Simulation summary

| crystal | system | theory | remark | O 1s binding energy shift in the initial-state approximation, relative to the O mean in the pristine film [eV] | initial-state ΔBE(O 1s) vs. the same atom without the defect [eV] |
|---|---|---|---|---|---|
| InGaZnO₄ in a low-density amorphous state at 5.53 g/cm³ | O atom (bonded to 2 In, 1 Ga and 1 Zn; 3.59 Å from the defect) at an O vacancy (charge +2; the missing O was bonded to 2 In and 1 Zn; nearest metals Zn at 2.8 Å, In at 2.9 Å, Zn at 3.2 Å, In at 3.3 Å and Ga at 3.6 Å) | r²SCAN | not checked against measurements; a learned potential made the glass; without the cell's charged background, about 0.2 eV higher per unit of positive charge; with the core hole its sign may differ | 0.12 | 0.09 |